At the DFT (r2SCAN) level, an O atom (bonded to 3 Ga; 3.47 Å from the defect) at an O vacancy (charge 0; the missing O was bonded to 3 Ga; nearest metals Ga at 1.6 Å, Ga at 1.6 Å, Ga at 3.0 Å, Ga at 3.1 Å and Ga at 3.8 Å) in Ga2O3 (amorphous) (remark: such values missed their lab check; a learned potential made the glass; the sign means little, as η is near 1) shows a ¹⁷O quadrupolar coupling constant C_Q of -5.36 MHz and an asymmetry parameter of the nuclear quadrupole interaction of 1.

At the HSE06 on r²SCAN geometries level, an O atom (bonded to 1 In, 2 Ga and 1 Zn; 3.84 Å from the defect) at interstitial H (charge -1; as a hydroxyl; nearest metals Ga at 2.5 Å, Zn at 2.7 Å, In at 2.8 Å, In at 3.1 Å and In at 3.1 Å) in low-density amorphous InGaZnO4 (4.75 g/cm³) (remark: such values missed their lab check; a learned potential made the glass; metals trap two of the electrons, and in HSE06 such forms are almost never as stable as charge +1; includes a lasting rearrangement of the glass) shows a ¹⁷O quadrupolar coupling constant C_Q of -3.52 MHz.

At the LAK on r²SCAN geometries level, an O atom (bonded to 2 Ga and 1 Zn; 3.93 Å from the defect) at an O vacancy holding one H (charge +1; as H on metal; the missing O was bonded to 1 Ga and 3 Zn; nearest metals Ga at 1.7 Å, Zn at 2.1 Å, Zn at 2.4 Å, Zn at 2.8 Å and Zn at 3.3 Å) in amorphous multicomponent oxide with In, Ga and Zn cations in a mole ratio of 1:3:6 (remark: such values missed their lab check; a learned potential made the glass) shows a ¹⁷O quadrupolar coupling constant C_Q of 4.62 MHz.

According to DFT (r2SCAN), an O atom (bonded to 2 Ga and 2 Zn; to 2 Ga and 1 Zn without the defect; 2.92 Å from the defect) at an O vacancy (charge +2; the missing O was bonded to 1 Ga and 2 Zn; nearest metals Zn at 2.1 Å, Ga at 2.5 Å, Zn at 2.5 Å, Ga at 2.6 Å and Ga at 3.7 Å) in amorphous gallium zinc oxide with an atomic Ga:Zn ratio of 1:2 (remark: such values missed their lab check; a learned potential made the glass) has a ¹⁷O quadrupolar coupling constant C_Q of -3.86 MHz and an asymmetry parameter of the nuclear quadrupole interaction of 0.59.

At the HSE06 on r²SCAN geometries level, an O atom (bonded to 3 In; 3.95 Å from the defect) at interstitial H (charge -1; as a hydroxyl; nearest metals In at 2.6 Å, Ga at 2.7 Å, In at 2.7 Å, In at 2.7 Å and In at 2.8 Å) in amorphous multicomponent oxide with In, Ga and Zn cations in a mole ratio of 10:1:1 (remark: such values missed their lab check; a learned potential made the glass; it may ionize in a larger cell; metals trap two of the electrons, and in HSE06 such forms are almost never as stable as charge +1) shows a ¹⁷O quadrupolar coupling constant C_Q of 6.09 MHz.

At the HSE06 on r²SCAN geometries level, an O atom (bonded to 1 In, 1 Ga and 1 Zn; 2.60 Å from the defect) at interstitial H (charge +1; as a hydroxyl; nearest metals Ga at 2.4 Å, In at 2.7 Å, In at 2.8 Å, Ga at 2.9 Å and Zn at 3.0 Å) in amorphous multicomponent oxide with In, Ga and Zn cations in a mole ratio of 2:1:1 (remark: such values missed their lab check; a learned potential made the glass) shows a ¹⁷O quadrupolar coupling constant C_Q of 5.96 MHz.

According to DFT (r2SCAN), an O atom (bonded to 2 Ga and 1 Zn at 1.84 to 1.93 Å) in amorphous Ga-Zn oxide (Ga:Zn = 1:5) (defect-free, quenched sample 2) (remark: such values missed their lab check; a learned potential made the glass) has a ¹⁷O quadrupolar coupling constant C_Q of 5.34 MHz and an asymmetry parameter of the nuclear quadrupole interaction of 0.56.

According to HSE06 on r²SCAN geometries, an O atom (bonded to 1 In and 2 Ga; 3.64 Å from the defect) at an O vacancy (charge 0; the missing O was bonded to 3 In; nearest metals In at 1.8 Å, In at 2.0 Å, In at 2.6 Å, Ga at 3.4 Å and Ga at 4.0 Å) in amorphous In-Ga-Zn oxide (In:Ga:Zn = 1:2:1) (remark: such values missed their lab check; a learned potential made the glass; includes a lasting rearrangement of the glass) has a ¹⁷O quadrupolar coupling constant C_Q of 5.25 MHz.

According to DFT (r2SCAN), an O atom (bonded to 1 In, 1 Ga and 2 Zn; 3.20 Å from the defect) at interstitial H (charge +1; as a hydroxyl; nearest metals In at 2.5 Å, Zn at 2.7 Å, In at 2.8 Å, Ga at 2.9 Å and In at 3.1 Å) in amorphous multicomponent oxide with In, Ga and Zn cations in a mole ratio of 2:1:2 (remark: such values missed their lab check; a learned potential made the glass) has a ¹⁷O quadrupolar coupling constant C_Q of -2.16 MHz and an asymmetry parameter of the nuclear quadrupole interaction of 0.55.

According to r²SCAN with semicore states, an O atom (bonded to 2 In, 1 Ga and 1 Zn at 1.83 to 2.40 Å) in amorphous multicomponent oxide with In, Ga and Zn cations in a mole ratio of 5:1:3 (melt-quench model no. 1, without defects) (remark: such values missed their lab check; a learned potential made the glass) has a ¹⁷O quadrupolar coupling constant C_Q of 1.77 MHz.

According to HSE06 on r²SCAN geometries, an O atom (bonded to 1 In, 1 Ga and 2 Zn; 2.41 Å from the defect) at interstitial H (charge -1; as H on metal; nearest metals Ga at 1.7 Å, In at 1.9 Å, Zn at 2.2 Å, Ga at 3.0 Å and In at 3.4 Å) in amorphous multicomponent oxide with In, Ga and Zn cations in a mole ratio of 3:1:2 (remark: such values missed their lab check; a learned potential made the glass; the structure isn't a minimum in HSE06; usually not the lowest form at this charge; the sign means little, as η is near 1) has a ¹⁷O quadrupolar coupling constant C_Q of -2.45 MHz.

At the HSE06 on r²SCAN geometries level, an O atom (bonded to 4 In; 3.31 Å from the defect) at interstitial H (charge -1; as H on metal; nearest metals In at 1.9 Å, Zn at 2.0 Å, In at 2.0 Å, Ga at 3.2 Å and In at 3.5 Å) in amorphous multicomponent oxide with In, Ga and Zn cations in a mole ratio of 4:1:1 (remark: such values missed their lab check; a learned potential made the glass; usually not the lowest form at this charge) shows a ¹⁷O quadrupolar coupling constant C_Q of 2.63 MHz.